r2SCAN+rVV10 shifted to the HSE06 gap gives monoclinic SrSbS2I (P2_1/m) a calculated energy difference ΔE (absorption onset minus band gap) of 0.37 eV, a direct optical absorption onset E_onset at 10 μm⁻¹ of 2.91 eV, a direct absorption coefficient at 589 nm of 0.00 per μm and an ideal PCE at 0.5 μm absorber thickness (direct transitions only) of 6.0 %. hybrid DFT (HSE06) gives BiRhF6 (R-3) a calculated minimum vertical gap between the valence and conduction bands of 4.09 eV, a calculated band gap with SOC of 3.42 eV and a calculated lowest direct bandgap including spin-orbit interaction of 3.81 eV. r2SCAN+U predicts that Ba4NiO6 (R-3c) has an average atomic basin volume of barium from Bader analysis of 23.6 Å³, an average atomic basin volume of nickel from Bader analysis of 7.4 Å³ and an average atomic basin volume of oxygen from Bader analysis of 14.0 Å³. DFT (r2SCAN) predicts that orthorhombic Zr5Ga (Cmmm) has an elastic constant C44 of 38.6 GPa, an elastic constant C55 of 65.4 GPa and an elastic constant C66 of 40.2 GPa. r2SCAN+U gives orthorhombic Ca2CoPdO5 (Cmc2_1) an energy above hull (E_hull) of 76 meV per atom and a density of 5.18 g/cm³. r2SCAN+rVV10 gives monoclinic Na3SnAs3 (Cm) a calculated band gap with SOC of 0.00 eV. DFT (r2SCAN) predicts that tetragonal ScFeNiGe2 (I-4m2) has a mean Bader effective charge Q_B of Sc of 1.60 e, a mean Bader effective charge Q_B of Fe of 0.20 e, a mean Bader effective charge Q_B of Ni of -0.35 e and a mean Bader effective charge Q_B of Ge of -0.73 e. DFT (r2SCAN) predicts that tetragonal YMnCoSi2 (I-4m2) has an interband contribution to ε_2 at 3 eV of 13 and an interband contribution to ε_2 at 5 eV of 7.6.